First-principles data

1. chlorinated monoclinic HfO2(-111), with 2.3 terminal Cl and 6.9 bridging Cl per nm², recoil ejection of O from the surface, kick 50° from the outward normal at a random open azimuth to the O atom, which has 3 O-Hf bonds to the surface and lies 2.20 Å below the highest atom, 1.31 nm² cell at 0 K: r2SCAN molecular dynamics (remark: not checked against measurements) estimated outward kinetic energy of the ejected O atom after a recoil of 15.93 eV 2.27 eV, estimated outward kinetic energy of the ejected O atom after a recoil of 20.57 eV 5.03 eV
2. bare Ag(111) substrate, ordered monolayer of the phosphonic acid C11H23O3P (R-PO(OH)2 → RPO3H* + ½ H2, R = undec-10-enyl), 3.47 molecules/nm², 1 per cell: optB88-vdW on rev-vdW-DF2 geometries (remark: not checked against measurements) SAM formation energy per molecule vs the unfunctionalized surface and gas-phase precursor (negative if exothermic) -2.38 eV
3. a-Ga-Zn-O (cation ratio Ga:Zn = 1:2), Ga atom (bonded to 4 O; 3.46 Å from the defect) at an O vacancy (charge 0; the missing O was bonded to 1 Ga and 2 Zn; nearest metals Ga at 1.5 Å, Zn at 1.5 Å, Zn at 1.9 Å, Ga at 3.0 Å and Zn at 3.3 Å): r2SCAN meta-GGA (remark: not checked against measurements; a learned potential made the glass; with the core hole its sign may differ) Ga 1s binding energy shift in the initial-state approximation, relative to the Ga mean in the pristine film 0.35 eV, initial-state Ga 1s core-level binding energy shift relative to the same atom in the defect-free structure 0.00 eV
4. Si_C near the SiO₂/4H-SiC polar-face interfaces (model 3), SiO₂ on silicon-face (0001) 4H-SiC, site in the SiC 3.8 Å away from interface 1, with 4 nearest-neighbour Si: TASK (remark: one site in one model; one charge is only metastable; the same calculation in HSE06 missed its lab check) Fermi level above the 4H-SiC VBM at which charge states +2 and +1 have equal formation energy -0.63 eV
5. interstitial H near the Si(111)/SiO₂ interface, interface 1, 0.8 Å on the Si side, 2 Si coordination for charge +1, 1 Si coordination for charge -1, E_F = E_V of Si, μ referenced to H₂ molecules: HISS (remark: one site in one model; not checked against measurements) formation energy (q = +1) 0.39 eV, formation energy (q = 0) 1.67 eV
6. Si, nearest-neighbor Au_{Si}–Sb_{Si} pair, charge 0, spin 1, about C3v symmetry, nucleus: Sb with 3 Si at 2.52 to 2.53 Å and 1 Au at 2.62 Å, part of the defect, 2.62 Å from the atom with the most spin: HSE06 hybrid DFT (remark: the ground state is unsure; rough, as it's sensitive to the k-mesh; the isotropic part lacks core polarization) A_iso(¹²¹Sb) -90.0 MHz, axial hyperfine parameter b of ¹²¹Sb (A∥ = A_iso + 2b) -2.40 MHz
7. a-In–Ga–Zn–O with cation ratio In:Ga:Zn = 1:1:4, Zn atom (bonded to 5 O; to 6 O without the defect; 2.62 Å from the defect) at an O vacancy with one H 4.2 Å away (charge -1; as H on metal; the missing O was bonded to 1 In and 3 Zn; the metals nearest to the vacant site are Ga at 1.5 Å, In at 1.8 Å, Zn at 2.5 Å, Zn at 2.6 Å and Zn at 3.3 Å): r2SCAN meta-GGA (remark: such values missed their lab check; a learned potential made the glass; metals trap two of the electrons, and in HSE06 such forms are almost never as stable as charge +1) ⁶⁷Zn quadrupolar coupling constant C_Q 19.4 MHz, quadrupolar asymmetry parameter η_Q 0.89
8. Zr in place of one Ti atom 4.5 Å below the Ti(0001) surface: r2SCAN+rVV10 on rescaled rev-vdW-DF2 geometries (remark: the same calculation in rev-vdW-DF2 missed its lab check on pure metals; magnetic, but relaxed without spin) substitution energy of Zr for Ti relative to bulk Zr and bulk Ti 0.22 eV
9. gold interstitial in amorphous HfSiO₄, charge q = +1, E_F − E_VBM = E_g/2, mean of the per-cell minimum-energy sites: r2SCAN meta-GGA (remark: not checked against measurements; a learned potential made the glass) formation energy in the Au-rich limit (bulk Au reference) 1.67 eV, incorporation energy relative to an isolated Au atom -1.75 eV
10. SiO2 on Si0.75Ge0.25(110) strained to Si, Si dangling bond (backed by three Si, a centre of the Pb family) with added O near the interface, 0.8 Å into the Si0.75Ge0.25 from interface 2: HSE06 hybrid DFT (remark: one site in one model; the site was built around H, so may be tight; a lower structure may be missing; the passivant also bonds to other atoms; a nearby site is lower; a lower state of another sort isn't counted; not checked against measurements) binding energy E_b referenced to an isolated O atom, positive for a bound state, with the defect charge unchanged at -1 5.18 eV
11. cubic BN (F-43m) with Ge/(Ge+N) = 3.12% (2.7×10²¹ cm⁻³), without spin-orbit coupling, r2SCAN cell size and shape kept as before doping, periodically spaced neutral dopants, local point group 3m: TASK on r2SCAN geometries (remark: not checked against measurements; another form is close in energy, and other methods may prefer it) theoretical mean energy of the second-lowest minority-spin Ge p level in the gap (above the valence band edge) 3.19 eV, theoretical bottom of the second-lowest minority-spin Ge p level in the gap (above the valence band edge) 2.89 eV, theoretical top of the second-lowest minority-spin Ge p level in the gap (above the valence band edge) 3.44 eV, filling of the second-lowest minority-spin Ge p level in the gap 0.0 %, share on Ge of the second-lowest minority-spin Ge p level in the gap 37 %
12. 4H-SiC, nearest-neighbor C_{Si}–P_{Si} pair, 4H polytype, charge 0, spin 1/2, on the quasi-cubic site of Si and the quasi-cubic site of Si, about C1 symmetry, nucleus: C with 1 C at 1.56 Å and 3 Si at 1.89 to 1.95 Å, 1.56 Å from the atom with the most spin: HSE06 hybrid DFT (remark: this charge is never the stable one) isotropic HFCC for ¹³C -22.2 MHz, axial component b of the carbon-13 hyperfine tensor (A∥ = a + 2b) 1.08 MHz, spin-up minus spin-down electron count in the atom's Voronoi cell 0.009 electrons, PAW-sphere s spin population of the atom -0.004 electrons, local p-channel spin population (PAW-sphere projection) -0.011 electrons
13. amorphous-phase In₂O₃, O atom (neighbours In at 2.03 Å (which has 4 O), In at 2.13 Å (6 O), In at 2.15 Å (5 O)), no defects, quench #7, broadening = 1 eV, energy calibrated to expt. ZnO peak: r2SCAN with half a core hole (remark: not checked against measurements; a learned potential made the glass) X-ray absorption cross-section σ at O K-edge peak 1 of 2 1.07 Mb, O K-edge XAS intensity at the top of peak 2 of 2 (as a cross section) 0.77 Mb
14. InGaZnO4, recoiling O atom, layered, Ga/Zn-ordered structure, axes b < a < c, bonded to 2 Ga and 2 Zn, 182-atom cell at 0 K, kicked about 3° off the line of one of its bonds, towards that neighbour, 3° from pointing at a bonded neighbour, 82° from the c axis, on a line that passes 0.1 Å from the Ga atom 1.9 Å ahead, one trajectory after a recoil of 35.7 eV: HSE06 on r2SCAN geometries (remark: not checked against measurements; may be off, as a trajectory didn't conserve energy well) highest potential energy of any trajectory frame, referenced to the ideal crystal 29.31 eV
15. Ta4N5 (I4/m), Fe on N's site, the lowest of the inequivalent sites: PBEsol on r2SCAN geometries (remark: not checked against measurements) dissolution energy of Fe with bulk Fe and N₂ as reference states 3.37 eV
16. a-Ga-Zn-O (cation ratio Ga:Zn = 5:1), O atom (bonded to 3 Ga; 3.52 Å from the defect) at interstitial H (charge +1; as a hydroxyl; nearest metals Ga at 2.3 Å, Ga at 2.4 Å, Ga at 2.5 Å, Ga at 2.6 Å and Ga at 3.4 Å): LAK on r2SCAN geometries (remark: such values missed their lab check; a learned potential made the glass; includes a lasting rearrangement of the glass) nuclear quadrupole coupling constant C_Q of ¹⁷O 5.48 MHz